DFT results

AlZn2Sr5 in I4/mcm | r²SCAN | aluminum site moment -0.11 Bohr magnetons
NbF5 in Pnma | r²SCAN+rVV10 | zz component of the Nb electric-field-gradient tensor in its principal axis system -10.7 ×10²¹ V/m² | EFG asymmetry parameter η at the Nb site 0.26 | magnitude of CQ(Nb) 82.5 MHz | highest nuclear quadrupole resonance frequency of niobium 13.7 MHz
sabinaite (Na4Zr2TiO16C4) | r²SCAN | electron effective mass mn* (density of states) 8.9 m_e | NC (300 K) 6.6e+20 cm^-3 | spacing of the two lowest CBs 0.00 eV | valence-band hole effective mass 8.4 m_e | hole DOS effective mass 12 m_e | valence-band effective DOS at room temperature 1.1e+21 cm^-3
InGa2Sn2 in I4/mmm | r²SCAN | CIE 1976 lightness 89 | a* 0.00 | CIE 1976 b* coordinate -1 | chroma (C*ab) 1
Zr5AlSb3 in P63/mcm | r²SCAN | ρλ figure of merit along the worst transport axis 34.0 ×10⁻¹⁶ Ω m²
BiAg3Se4 in I-42m | r²SCAN+rVV10 | C11 58.4 GPa | C12 49.9 GPa | C13 49.7 GPa | C33 57.5 GPa | C44 13.0 GPa | C66 12.2 GPa
C2H7NO3S in P21/c | r²SCAN+rVV10 | mean net atomic charge of C from Bader analysis 0.07 e | mean net atomic charge of H from Bader analysis 0.27 e | mean net atomic charge of O from Bader analysis -1.42 e | mean net atomic charge of N from Bader analysis -1.14 e | mean net atomic charge of S from Bader analysis 3.37 e
In3Pt12Cr in P4/mmm | r²SCAN | NN Cr–Pt separation 2.73 Å | nearest-neighbour spacing d(Pt–Pt) 2.73 Å | NN Pt–In separation 2.82 Å
Au6KCs3S5 in P31m | r²SCAN+rVV10 | magnitude of CQ(K) 2.08 MHz | highest nuclear quadrupole resonance frequency of potassium 1.04 MHz
K3MnSc2S6 in C2/m | r²SCAN shifted to the HSE06 gap | 589 nm refractive index for polarization 13° off the c-axis 2.32 | principal refractive index at 589 nm (31° from a) 2.63 | index of refraction at 3° to the b-axis for a wavelength of 589 nm 3.03
IrRhNiZr in Pmmm | r²SCAN | interband ε2 at 3 eV 25 | interband ε2 at 5 eV 10
Pt2Ca2Si in Fdd2 | r²SCAN (remark: metallic, and in good metals electrons carry most of the heat) | Pugh ratio (K/G) 2.18 | longitudinal wave speed cL 4.16 km/s | shear-wave speed cs 2.22 km/s | Debye sound velocity vD 2.48 km/s | Debye temperature TD 267 K | minimum lattice contribution to the thermal conductivity 0.63 W m-1 K-1